DFT results

[r2SCAN+D3(BJ)-ATM] monoclinic GaInSTe₂ [Cc], (001) plane strained biaxially by -1.5%: lowest optical phonon at the zone centre (negative if imaginary) = 39.45 cm⁻¹, mean electronic relative permittivity = 7.662, long-wavelength refractive index (mean over directions) = 2.768